DFT-LDA run on Hg₂Ge₂PAs₃ [Pc] (remark: doubtful: it includes the strain energy of another functional's geometry) finished: ΔE relative to the C2 ordered structure (50% unlike pairs) = 1.828 meV atom⁻¹
HSE06 hybrid DFT run on Cu₂B₂S₃Se [C2], C2 site ordering, fraction of unlike pairs = 42% finished: ΔE relative to the C2 ordered structure (50% unlike pairs) = 1.531 meV atom⁻¹